Simulation summary

With PBEsol, we obtain for tetragonal tungsten digermanide (#139) (ε_[110] = -0.5%, uniaxial) a lowest ω_opt(Γ) (< 0 if imaginary) of 170.5 cm^-1.

Calculations on TiAg (Pmma) with HSE06 yield a net spin moment of 0.8 Bohr magnetons per atom.